Simulation summary

Calculations on an O atom (neighbours Ga at 1.84 Å (which has 4 O), Ga at 1.92 Å (4 O), Zn at 1.97 Å (4 O), Zn at 2.42 Å (5 O)) in amorphous Ga-Zn oxide (Ga:Zn = 1:2) (defect-free, quenched sample 1) with r²SCAN ΔSCF (remark: not checked against measurements; a learned potential made the glass) yield an O 1s core-level binding energy shift relative to the O average in the defect-free film of 0.33 eV.
With r²SCAN+rVV10, we obtain for the reaction [C3H7O]* + MoCl5 → Cl* + [C3H7O]MoCl4 at a full inhibitor layer of isopropanol (bound by iPrOH + OH* → C3H7O* + H2O; 3.6 per nm²), less one molecule per cell, on amorphous Al2O3 surface with an OH density of 7.2 nm⁻² (1.11 nm² supercell) (remark: not checked against measurements; one patch of a glass that a learned potential made; the slab has a lower form) a ΔE_r for forming the adsorbed products from the non-interacting reactants of -1.58 eV and a reaction energy from the separated reactants to the separated products of -0.63 eV.
With ωB97X-D3(BJ), we obtain for the gas-phase reaction Si(CH3)2(N(CH3)2)2 + Si(OCH3)(OSiH3)3 → Si(CH3)2(N(CH3)2)(OSi(OSiH3)3) + N(CH3)3 (second reactant: a molecular model of a methoxy group; surface modeled: silica) a Δ_rS(298 K, 1 bar) of -69.9 J/(mol K) and a zero-point energy correction to the reaction enthalpy of 6.0 kJ/mol.
Calculations on an O atom (bonded to 3 Ga; 3.75 Å from the defect) at an O vacancy holding two H (charge 0; as two H on metals; the missing O was bonded to 3 Ga; nearest metals Ga at 1.7 Å, Ga at 1.9 Å, Ga at 2.1 Å, Ga at 2.9 Å and Ga at 3.2 Å) in a-Ga2O3 with LAK on r²SCAN geometries (remark: such values missed their lab check; a learned potential made the glass) yield a ¹⁷O QCC (C_Q) of 7.15 MHz.
With HSE06-D3(BJ)//r²SCAN+rVV10, we obtain for the etch reaction LaF3(s) + 2 CH3OH(g) → LaF(OCH3)2(g) + 2 HF(g) of LaF3 bulk (P-3c1) (remark: only r2SCAN+rVV10 has a lab check's verdict) a ΔE_rxn per atom removed (overall reaction) of 5.62 eV.
Calculations on an O atom (bonded to 1 In, 1 Ga and 1 Zn; 3.11 Å from the defect) at an O vacancy holding one H (charge +1; as H on metal; the missing O was bonded to 3 In and 1 Zn; nearest metals In at 1.9 Å, In at 2.2 Å, In at 2.3 Å, Ga at 3.5 Å and Zn at 3.5 Å) in amorphous In-Ga-Zn oxide (In:Ga:Zn = 2:1:1) with LAK on r²SCAN geometries (remark: such values missed their lab check; a learned potential made the glass; includes a lasting rearrangement of the glass) yield a ¹⁷O QCC (C_Q) of 4.76 MHz.
Calculations on the second transition state in the aqueous cleavage of the Si-Si bond of Si(OH)2-Si on an edge of a ten-atom cage cut from silicon and capped with H, as on a (100) face (a cluster model of silicon) by HF (3 further explicit waters, etchant at 1 mol/L, associative path; at this point: Si-Si breaks) with B3LYP-D4/C-PCM (remark: the vibrations don't confirm a saddle) yield a Si–Si distance to the leaving group of 3.178 Å.
Calculations on HNEtMe adsorbed on bare CoSi2(111), ending in a Si-Co-Si trilayer (molecularly adsorbed at 0.91 per nm²) with r²SCAN+rVV10 yield a shortest bond from adsorbate N to surface Si of 1.96 Å, a largest change in d(C–N) from the free to the adsorbed molecule of 0.046 Å, a largest change in d(C–H) from the free to the adsorbed molecule of -0.016 Å and a largest change in d(N–H) from the free to the adsorbed molecule of 0.010 Å.
Calculations on the reaction Hf-O + NH3 → Hf-NH2 + H-O of one molecule with one Hf-O bond in HfO2 (amorphous) (one representative bond, d(Hf–O) = 2.04 Å, forming ∠Hf–O–Hf = 103° and 140°, attacked Hf bound to 6 O, leaving O to 3 Hf) with rev-vdW-DF2 on r²SCAN+rVV10 geometries (remark: the same calculation in r2SCAN+rVV10 missed its lab check on reaction energies; a learned potential made the glass; other bonds change too; the search is unsure in glasses with a metal; the attacked bond doesn't fully break; counted from a lower form of the glass) yield a Δ_rE relative to the infinitely separated molecule and glass, negative if exoergic of 1.59 eV.
With rev-vdW-DF2, we obtain for the band of the N-H stretch of hydrogen-bonded NH bonded to Hf and Si (one mode per cell) at the reacting site after the step N-H* + HfCp(NMe2)3 → N-Hf(C5H5)(NMe2)2* + HNMe2 on NH2/NH-terminated β-Si3N4(0001) (6.0 NH2 nm⁻², 6.0 NH nm⁻²) (cell area 1.5 nm²) (remark: the product may have lower forms) an average bond length for the stretching mode of 1.036 Å.
With RPBE ΔSCF on r²SCAN+rVV10 geometries, we obtain for a surface Ru atom (bonded to 6 Al and 4 Ru, and to N of the adsorbate; 0.2 Å above the adsorbate-free surface's top heavy atom) beside reacted SiH(NMe2)3 (split into C6H18N3Si (on Ru) and H (on Ru)) on bare RuAl(110) (coverage 1.00 per nm²) (remark: its lab check passed, but had no case like this; other products may be lower) a Ru 3d5/2 binding energy shift relative to the substrate peak of 0.22 eV.
With ωB97M-V//ωB97X-D3(BJ), we obtain for the gas-phase dissociation GeMe(NH2) → Ge(NH2) + CH3 (remark: not checked against measurements) a D_0 of 2.75 eV.
Calculations on AlCl3I adsorbed on the Al-terminated Al3Ti(110) surface with rev-vdW-DF2 (remark: some starts fell apart, so it may be short-lived) yield a net Bader charge of the adsorbate of -0.87 e, a work-function difference between the surface with and without the adsorbate, one adsorbate per 1.4 nm² of 0.69 eV and a highest harmonic vibrational frequency of the adsorbate of 538 cm^-1.
Calculations on the reaction Hdmap* → dmap* + H* on Si-terminated NiSi2(111) (Hdmap: 1-dimethylamino-2-propanol, dmap: 1-dimethylamino-2-propoxide) with harmonic transition-state theory on optB88-vdW//rev-vdW-DF2 (remark: the same calculation in rev-vdW-DF2 missed its lab check on barriers) yield a log10 of the rate constant of the forward reaction in s⁻¹ at 200 °C of 8.2, a log10 of the rate constant of the forward reaction in s⁻¹ at 300 °C of 8.8, a log10 of the rate constant of the forward reaction in s⁻¹ at 400 °C of 9.3, a log10(k_rev/s⁻¹) at 300 °C, per site at unit coverages of -1.3 and a log10 of the reactive sticking coefficient at 300 °C of -0.2.
With transition-state theory on r²SCAN+rVV10, we obtain for the reaction Ru(tmm)(CO)3 → Ru(tmm)(CO)2* + CO (Ru(tmm)(CO)3 = tricarbonyl(trimethylenemethane)ruthenium) on a-Si2N2O surface with 1.7 NH2 nm⁻², 3.4 OH nm⁻² and 3.4 NH nm⁻² (A = 1.18 nm², P = 10 Pa) (remark: not checked against measurements; its edge-sharing tetrahedra may be unusually reactive; one patch of a glass that a learned potential made; the slab has a lower form; with estimated vibrations) an E_a for desorption of the gaseous product (Arrhenius, 250 °C) of 0.21 eV, a log10(A_des / s⁻¹) for the gaseous product at 250 °C of 13.4 and a log10 of the desorption rate constant of the gaseous product in s⁻¹ at 250 °C of 11.3.
Calculations on the (113) twin boundary in MnP-type NiSi with RPBE (remark: not checked against measurements) yield a GBE (grain boundary energy) of 0.875 J/m2.